Simulation summary

hexagonal InB₂N₃ (P-6m2) | r2SCAN+rVV10 | mean density of states in a window of roughly ±0.4 eV centred on EF 0.307 states/eV per atom